Calculated properties

SrSb4O6Br2 in I4/mmm, (001) biaxial strain, ε = -1.5%
functional: r²SCAN+D3(BJ)-ATM
volume: 17.8 Å³/atom

Rb4Mg2SnSi in Amm2
functional: r2SCAN
volume: 40.8 Å³/atom

C2F3N in Cmc21, pressure: 3 GPa
functional: rVV10
volume: 11.9 Å³/atom

Ba8Cu3Pd3Zn2 in P1
functional: HSE06
volume: 34.4 Å³/atom

HfSc2Cu in P4/mmm
functional: MS-PBEl
volume: 20.2 Å³/atom

MgPb4Se4Te in I4mm
functional: r2SCAN
volume: 29.3 Å³/atom

Ca2Pt2GaSn3 in Cm, pressure: 1 GPa
functional: PET-OMAD-S (machine-learned potential)
volume: 21.1 Å³/atom

ZrTi2Pt3Si3 in P3m1, (0001) biaxial strain, ε = -1%
functional: PBEsol
volume: 17.1 Å³/atom